1. Sb3S2 in I4/mmm: LDA E_form 0.03 eV/atom
2. ZrWSe4 in P2/m: vdW-DF-cx (remark: doubtful: it includes the strain energy of another functional's geometry) E_form -0.77 eV/atom
3. CoNi in P-3m1: RPA@PBEsol (remark: doubtful: it includes the strain energy of another functional's geometry) E_form 0.00 eV/atom
4. Ti2Co4AgIr in P4/mmm, No. 123: r2SCAN E_form -0.10 eV/atom
5. Pd2AuBi4 in R-3m, No. 166: PBEsol E_form -0.23 eV/atom
6. PbO in P63mc: LDA E_form -1.12 eV/atom [experiment: PbO (β (yellow)): formation enthalpy = -51.94 kcal/mol (298 K)]
7. 2H-WSSe in P6_3mc, No. 186: LAK (remark: doubtful: it includes the strain energy of another functional's geometry) E_form -0.37 eV/atom
8. ordered AgCl0.5I0.5 in P3m1, No. 156: LDA E_form -0.41 eV/atom
9. lead disulfide in Fm-3m, No. 225: MACE-MPA-0 (machine-learned potential) E_form 0.17 eV/atom
10. ordered Sr0.5Ca0.5F2 in Cmcm, No. 63: WC (remark: doubtful: it includes the strain energy of another functional's geometry) E_form -3.91 eV/atom
11. Cs4BeAsP in R3m, No. 160: PBEsol E_form -0.38 eV/atom
12. Gd3NbO7 in C2221: r2SCAN (remark: doubtful: it includes the strain energy of another functional's geometry) E_form -3.61 eV/atom